When Li on Al's site next to O on N's site in wurtzite AlN in P63mc (charge 0, spin 1/2, about Cs symmetry, nucleus: N with 4 Al at 1.89 to 1.91 Å, 2.89 Å from the atom with the most spin, mean of 2 alike) is calculated with r2SCAN on HSE06 geometries, the ¹⁴N nuclear quadrupole coupling constant is 0.22 MHz and the atomic spin population (Voronoi partitioning) is 0.047 electrons.